crystal  space group  system  theory  remark  result
Ba2SrBi2  Cmc21, #36  electron carriers  r²SCAN+SOC  The undoped crystal's own electrons and holes change the coefficient by 10 μV/K or more up to 10¹⁸ per cm³ at 900 K, and the second set's often at heavier doping and lower temperature too. Those values hang on the gap, and on giving electrons and holes the same relaxation time. r2SCAN usually makes a gap too narrow. HSE06 gives these bands a gap of 0.88 eV  thermopower S with 1e+18 carriers/cm³ at room temperature -376 uV/K; thermopower S with 1e+19 carriers/cm³ at room temperature -189 uV/K; thermopower S with 1e+20 carriers/cm³ at room temperature -61 uV/K; thermopower S with 1e+21 carriers/cm³ at room temperature -34 uV/K
CuMg2GaS4  I-42m, #121  electron carriers  r²SCAN+SOC  -  (PF/τ)_max (300 K) 3.2 ×10¹⁰ W/(m K² s); (PF/τ)_max (600 K) 11 ×10¹⁰ W/(m K² s); (PF/τ)_max (900 K) 24 ×10¹⁰ W/(m K² s)
Mg3Se2S  Immm, #71  -  r2SCAN meta-GGA  -  volume 19.5 Å³/atom
V4SiTe4  Pbam, #55  -  r²SCAN+rVV10  -  square root of the per-axis mean-square displacement (MSD) of V at 0 K 0.041 Å; square root of the per-axis mean-square displacement (MSD) of Si at 0 K 0.042 Å; square root of the per-axis mean-square displacement (MSD) of Te at 0 K 0.039 Å